Calculated properties

a mean-field microkinetic model on RPBE//rev-vdW-DF2 (worse than guessing on published processes) gives thermal atomic layer deposition of MoSi2 on the Si-terminated (10-11) surface of hexagonal MoSi2 using Mo(PF3)6 followed by SiH3Cl (doses: 10 Pa for 2 s then 100 Pa for 10 s, with 5 s purges) (remark: this model missed its lab check; no growth of MoSi2; that may be false, as this functional puts deposition too far uphill) a net Mo deposition per ALD cycle at 400 °C of 0.00 atoms/nm² and a net Si deposition per ALD cycle at 400 °C of 0.00 atoms/nm².
a mean-field microkinetic model on rev-vdW-DF2 (worse than guessing on published processes) gives Mo deposition on an Mo(110) substrate by thermal ALD with sequential exposures to Mo(CO)6 and then NH3 (doses: 10 Pa for 2 s then 100 Pa for 10 s, with 5 s purges) (remark: this model missed its lab check; the model has no sink for the precursor's carbon, so any that stays limits growth; saturation is unsure, as dense layers rebuild the surface; unlimited, CVD-like growth from an endless supply of gas, with solid C favoured; not yet steady) a net Mo deposition per ALD cycle at 400 °C of 18000 atoms/nm².